Computed values

Compound	Symmetry	System	Theory	Density of states within about 0.4 eV of the Fermi level [states/eV per atom]
ZrMoS₄	No. 187	phosphorus-on-sulfur substitution (next to 3 Mo), on 1 of 16 sublattice sites	LDA	0.294
CrB4	Pnnm	-	PBEsol	0.120
GaAlNAs	No. 156	cadmium-on-aluminum substitution, 1 in every 9, with -1% equibiaxial strain parallel to (0001) in the ordered crystal's frame	LDA	0.159
TaNb₂Al₉	No. 71	neutral aluminum monovacancy (site 4 of 4), calculated in a cell of 36 atoms	PBEsol	0.315